First-principles data

Task: estimate the r²SCAN result for AgTeS$_{2}$ (space group Pmn2$_{1}$) (at a pressure of 3 GPa).
Answer: electronic density of states near the Fermi level (within about 0.2 eV) 0.212 states/eV per atom

Task: estimate the PET-OMat-S (machine-learned potential) result for Cr$_{3}$FeCo$_{4}$ intermetallic (space group Pmm2).
Answer: volume per atom 11 A^3/atom